AgCdInS3 (Cm), T = 300 K
functional: r²SCAN+rVV10
lattice thermal conductivity (a): 0.92 W/(m K)
lattice thermal conductivity (b): 1.4 W/(m K)
lattice thermal conductivity (c): 0.90 W/(m K)

NaGdSe2 (R-3m), T = 300 K
functional: r²SCAN+rVV10
lattice thermal conductivity (a): 4.9 W/(m K)
lattice thermal conductivity (b): 4.9 W/(m K)
lattice thermal conductivity (c): 1.6 W/(m K)

MnOF (P41212), at 600 K
functional: r²SCAN+U
lattice thermal conductivity: 5.5 W/(m K)
isotopically pure lattice thermal conductivity: 5.5 W/(m K)
lattice thermal conductivity in 100 nm grains: 4.7 W/(m K)
lattice thermal diffusivity: 1.5 mm²/s
isochoric heat capacity: 3.61 MJ/(m³ K)
heat capacity weighted anharmonic linewidth percent of frequency: 3.7

Rb3SbS3 (P213), T = 300 K
functional: r²SCAN+rVV10
lattice thermal conductivity: 0.38 W/(m K)
isotopically pure lattice thermal conductivity: 0.38 W/(m K)
lattice thermal conductivity in 100 nm grains: 0.34 W/(m K)
lattice thermal diffusivity: 0.32 mm²/s
isochoric heat capacity: 1.19 MJ/(m³ K)
heat capacity weighted anharmonic linewidth percent of frequency: 6.2